Simulation summary

Calculations on CaHoTl2 [P4/mmm] with r²SCAN (remark: 4f moments left out) yield a magnetization M of 0.00 μB/atom.
Calculations on Ir10Cu4Au16Be10Al5 [I4/m] with r²SCAN yield a formation enthalpy of -0.43 eV atom⁻¹.